DFT results

SiO₂ on Si₀.₇₅Ge₀.₂₅(110) strained to the silicon lattice, Si dangling bond (backed by three Si, a centre of the Pb family) near the interface, 0.9 Å into the Si0.75Ge0.25 from interface 1, total charge +1, reaction: Si-H → bare Si + H in a nearby bond | DFT (r2SCAN) (remark: one path at one site in one model; the same calculation in HSE06 missed its lab check) | reverse barrier: 0.69 eV
gas-phase reaction of AlH(CH₃)₂ with HN(CH₃)₂ to form Al(N(CH₃)₂)(CH₃)₂ by proton transfer and H₂ elimination | ωB97M-V//ωB97X-D3(BJ) (remark: this method missed its lab check on activation energies) | activation enthalpy at 298 K (from separated reactants, singlet path): -4.3 kJ/mol
alpha-TeO2 (space group P41212), Gd on Te's site | hybrid DFT (HSE06) (remark: a charge may not be stable; the host's gap may be too narrow; not checked against measurements; 4f levels left out) | transition level above valence band (+3/+2): 0.22 eV | transition level below conduction band (+3/+2): 3.97 eV
MgO, defect pair of a B-on-Mg substitution and an Al-on-Mg substitution (BMg–AlMg), charge +1, spin 1/2, about Cs symmetry, nucleus: O with 1 B at 1.53 Å and 5 Mg at 2.09 to 2.38 Å, 1.53 Å from the atom with the most spin | hybrid DFT (HSE06) | principal ¹⁷O hyperfine value (smallest in size): -56.4 MHz | principal ¹⁷O hyperfine value (middle in size): -56.8 MHz | principal ¹⁷O hyperfine value (largest in size): -74.5 MHz | core-polarization part of the isotropic ¹⁷O hyperfine coupling: 2.75 MHz